{"compound": "Cu", "space_group": "Fm-3m, No. 225", "system": "substitutional Ti-F pair (both on Cu sites), separated by 4.43 Å in a supercell with 108 lattice sites, nominal site-to-site distance 4.37 Å, 1 host atom adjacent to both", "method": "r²SCAN", "remark": "this method missed its lab check on indium's pairs in Cu and Ag", "binding energy (positive for attraction) [eV]": 0.062}
{"compound": "single N atom on free-standing graphene with a divacancy whose 4 edge carbons are substituted by O", "method": "RPBE-D3(0) on r2SCAN+rVV10 geometries", "remark": "barely checked against measurements", "energy released on binding the free atom at its most stable site [eV]": 2.38, "adsorption energy referenced to ½ N2, at the deepest site [eV]": 2.65, "relative stability vs an adatom on the pristine sheet at the deepest site (negative = more stable) [eV]": -1.73}